* rhombohedral InIrSe₃ (indium iridium selenide) (#148): r2SCAN+rVV10 Bader partial charge averaged over In sites 1.17 e, Bader partial charge averaged over Ir sites 0.27 e, Bader partial charge averaged over Se sites -0.48 e
* orthorhombic Bi₂Sn₆Se₉ (bismuth tin selenide) (#63): r2SCAN+rVV10 CBM effective mass 0.17 m_0
* hexagonal intermetallic Y₃Pt₂AuIn₃ (#189): r²SCAN N(EF) including spin-orbit coupling 0.42 per eV per atom
* monoclinic Na₂ScInO₄ (sodium scandium indium oxide) (#10): r²SCAN effective electron mass at 4° to the a direction 0.33 m_0, electron effective mass me* along the b direction 0.36 m_0, effective mass of electrons at an angle of 4° to the normal of the ab plane 0.51 m_0
* La2Rh2In (P4/mbm): r²SCAN volume-normalized absorption cross section of a small nanosphere in water (400–700 nm) 16 μm²/μm³, volume-normalized absorption cross section of a small nanosphere in water (700–1350 nm) 4.3 μm²/μm³
* NbPd14Au (P4/mmm): r²SCAN Bader partial charge averaged over Nb sites 1.59 e, Bader partial charge averaged over Pd sites -0.10 e, Bader partial charge averaged over Au sites -0.15 e
* Zr5Sn4 (P63/mcm): r²SCAN electronic density of states at the Fermi level N(EF) 0.48 per eV per atom
* cubic intermetallic ScNbAl₄ (#216): r²SCAN ε2^inter(3 eV) 20, ε2^inter(5 eV) 12
* Mg2SnNb2O8 (C2/c): r2SCAN shifted to the HSE06 gap threshold energy for direct absorption of 1 per micrometer 3.45 eV, theoretical energy difference ΔE (absorption onset minus band gap) 0.04 eV, threshold energy for direct absorption of 10 per micrometer 3.68 eV, direct contribution to the absorption coefficient at 589 nm 0.00 per μm, theoretical maximum power conversion efficiency of a 0.5 μm thick solar cell from direct absorption 1.4 %
* orthorhombic Bi₇O₆F₉ (#39): r²SCAN number of electrons in occupied 2p states per F atom 5.6, fluorine 2p band centre (filled states only, valence band top at zero) -3.90 eV
* tetragonal intermetallic MgIr₂Al₂ (#127): r²SCAN L* (CIELAB colour) 80, CIELAB a* (+ red, − green) -1, b* (CIELAB color) 4, C* (CIELAB color) 4
* monoclinic Ba₃Al₂Si₄ (barium aluminum silicide) (#12): r²SCAN Bader partial charge averaged over Ba sites 1.14 e, Bader partial charge averaged over Al sites 1.21 e, Bader partial charge averaged over Si sites -1.46 e
* triclinic Li₃Ni₃FeO₈ (lithium nickel iron oxide) (#2): r2SCAN+U shifted to the HSE06 gap theoretical energy difference ΔE (absorption onset minus band gap) 0.68 eV, threshold energy for direct absorption of 10 per micrometer 2.54 eV, direct contribution to the absorption coefficient at 589 nm 0.00 per μm, theoretical maximum power conversion efficiency of a 0.5 μm thick solar cell from direct absorption 9.9 %
* orthorhombic intermetallic MgZr₂In₃ (#65): r²SCAN ε2^inter(3 eV) 17, ε2^inter(5 eV) 9.9
* orthorhombic BiCdInS₄ (bismuth cadmium indium sulfide) (#74): r2SCAN+rVV10 me* (DOS) 0.25 m_0, conduction-band effective DOS at 300 K 3.1e+18 cm⁻³, E_CB2 − E_CB1 0.45 eV, hole effective mass 1.3 m_0, hole DOS mass mdh 2.7 m_0, effective density of states at the valence band edge at 300 K 1.1e+20 cm⁻³
* monoclinic C₃H₈CaNO₇P (#4): r2SCAN+rVV10 mean atoms-in-molecules (AIM) basin volume for Ca 11.7 Å3, mean atoms-in-molecules (AIM) basin volume for C 6.1 Å3, mean atoms-in-molecules (AIM) basin volume for P 2.9 Å3, mean atoms-in-molecules (AIM) basin volume for O 16.4 Å3, mean atoms-in-molecules (AIM) basin volume for N 12.6 Å3, mean atoms-in-molecules (AIM) basin volume for H 3.4 Å3
* tetragonal intermetallic MgZr₂Pt (#99): r²SCAN Vzz(Mg) 0.09 ×10²¹ V/m², asymmetry parameter η of the Mg EFG tensor 0.00, magnitude of e²qQ/h at the Mg site 0.453 MHz, highest nuclear quadrupole resonance frequency of magnesium 0.136 MHz
* orthorhombic AgGeS₂ (#31): r²SCAN ε2^inter(0.5 eV) 0.74, ε2^inter(0.75 eV) 5.7, ε2^inter(1 eV) 9.1, ε2^inter(1.25 eV) 4.8, ε2^inter(1.5 eV) 2.8, ε2^inter(2 eV) 2.6
* cubic intermetallic TiCr₂Mn (#216): r²SCAN first-neighbor distance r(Cr–Cr) 2.58 Å, NN Ti–Cr separation 2.58 Å, NN Ti–Mn separation 2.58 Å
* monoclinic intermetallic NbPd₄In (#12): r²SCAN (remark: metallic, and in good metals electrons carry most of the heat) ratio of bulk to shear moduli (K/G) 3.26, longitudinal wave speed cL 4.73 km/s, transverse elastic wave velocity vt 2.21 km/s, average sound velocity 2.48 km/s, Debye temperature (ΘD) 293 K, minimum lattice thermal conductivity 0.80 W/(m K)
* monoclinic Na₂ZnSbH (#11): r²SCAN NN Zn–H separation 1.63 Å, NN Na–H separation 2.25 Å, NN Zn–Sb separation 2.60 Å
* cubic intermetallic YMg₂Al (#216): r²SCAN cell volume per atom 22 Å³/atom
* orthorhombic YPtGe₂ (yttrium platinum germanide) (#63): r²SCAN N(EF) including spin-orbit coupling 0.28 per eV per atom
* orthorhombic Sr₅TaN₅ (strontium tantalum nitride) (#57): r²SCAN enthalpy of formation -1.1 eV per atom
* orthorhombic intermetallic HfCrFe (#74): r²SCAN plasma frequency ωp 3.61 eV, rms Fermi velocity ⟨v_F²⟩^(1/2) 3.35 ×10⁵ m/s, ρλ 13.7 ×10⁻¹⁶ Ω m², min. plasma freq. 3.37 eV, maximum plasma frequency 3.77 eV, resistivity–mean free path product along the best axis 12.4 ×10⁻¹⁶ Ω m²
* trigonal PbHgMnCl₆ (lead mercury manganese chloride) (#163): r2SCAN+U+rVV10 shifted to the HSE06 gap refractive index extrapolated to infinite wavelength 1.99, clamped-ion dielectric permittivity ε(∞) 3.95, refractive index at a wavelength of 589 nm 2.05, Δn(λ → ∞) 0.021, birefringence value (Δn) at λ = 589 nm 0.023, Abbe value 20
* tetragonal intermetallic TaRuAu (#107): r²SCAN volume-normalized absorption cross section of a small nanosphere in water (400–700 nm) 6.3 μm²/μm³, volume-normalized absorption cross section of a small nanosphere in water (700–1350 nm) 2.6 μm²/μm³
* monoclinic intermetallic CaCu₂ (#12): r²SCAN electronic density of states at the Fermi level N(EF) 0.45 per eV per atom
* monoclinic Na₂MnNpCl₈ (sodium manganese neptunium chloride) (#10): HSE theoretical smallest valence-to-conduction band separation at the same k-point 2.43 eV
* monoclinic Zn(N₃)₂ (#14): r2SCAN+rVV10 effective electron mass in the a direction 2.1 m_0, electron effective mass perpendicular to the ab plane 16 m_0
* hexagonal intermetallic Ag₃Au₃In (#176): r²SCAN optical reflectivity R at 450 nm 59 %, optical reflectivity R at 550 nm 82 %, optical reflectivity R at 633 nm 86 %, optical reflectivity R at 650 nm 87 %
* Sc6Si5 (Ibam): r²SCAN plasma frequency ωp 1.54 eV, rms Fermi velocity ⟨v_F²⟩^(1/2) 1.91 ×10⁵ m/s, ρλ 45.2 ×10⁻¹⁶ Ω m², min. plasma freq. 1.18 eV, maximum plasma frequency 1.88 eV, resistivity–mean free path product along the best axis 37.5 ×10⁻¹⁶ Ω m²